a Si dangling bond (backed by two C and one O) near the interface of SiO2 on 3C-SiC(001), 0.8 Å into the 3C-SiC from interface 1, total charge +1, reaction: Si-H + H in a bond of the channel → bare Si + H2; r2SCAN (remark: one path at one site in one model; the bonds that change differ from those named; more than one step, with one saddle converged; only H's modes are counted; the same calculation in HSE06 missed its lab check); ΔE_ZPE‡ (forward, H) -0.126 eV; ZPE correction to E_a,fwd with D in place of H -0.089 eV; ZPE correction to the reverse activation energy (H) 0.061 eV; change in reverse barrier height due to zero-point energy, D case 0.043 eV; zero-point energy contribution to ΔE of reaction, with hydrogen -0.187 eV; ZPE(final state) − ZPE(initial state), D isotope -0.132 eV